r²SCAN+rVV10 run on CH₄/GaAs(100)(2×2) with As–S dimer termination, molecularly adsorbed at 0.78 per nm² (remark: not checked against measurements) finished: adsorption energy (negative if bound) = -0.20 eV